Computed values

## Ba2TeCl2 [P-3m1]
PBEsol results
directionally averaged long-wavelength refractive index: 2.046
extraordinary minus ordinary refractive index: -0.083

## VPd₇ [Fm-3m]
PET-OMat-S (machine-learned potential) results
B_0: 191 GPa

## CsK₂BiF₆ [R3]
PET-MAD-S 1.6 (machine-learned potential) results
heat of formation: -2.86 eV atom⁻¹

## TiHg₂Cu₃ [P-3m1]
PBEsol results
average DOS within approximately ±0.2 eV of the Fermi level: 0.622 states/eV per atom
isotropic shear modulus μ (Hill approximation): 26.21 GPa
VRH-averaged elastic modulus E: 73.65 GPa
elastic stiffness constant C11: 210.2 GPa
elastic stiffness constant C12: 103.7 GPa
elastic stiffness constant C13: 81.95 GPa

## GaAl₅SbAs₅ [P3m1], -1.5% biaxial strain parallel to (0001)
r2SCAN results
lowest zone-center optical phonon frequency (negative if imaginary): 40.30 cm^-1

## Mo₂GaC [P-6m2]
BLYP results
V/N: 13.8 Å^3/atom

## ZnIn₂TiO₆ [R3], uniaxially strained by -4.5% along [0001]
HSE06 results
calculated E_g: 3.94 eV

## AuCuIn₂Te₄ [I-42m]
B3LYP results
V/N: 33.7 Å^3/atom